Compound & System & Method & Remark & Distance from Ti to its nearest bonded O neighbour [Å] & Largest bonded Ti–O distance [Å] & Titanium–oxygen bond distance to the adsorbate [Å] \\
\hline
surface-hydroxylated anatase TiO₂(001) (4.7 OH_t/nm²) & surface Ti atom (bonded to 5 O, and to O of the adsorbate; 1.4 Å below the adsorbate-free surface's top heavy atom) beside the adsorbed product of the step O-TiF3* + H2O → O-TiF2(OH)* + HF (earlier: TiF4 binds at O-H and loses F as HF), 0.78 nm⁻² coverage & r²SCAN+rVV10 & the real surface's full reconstruction is left out; the product may have lower forms & 1.79 & 2.06 & 2.07 \\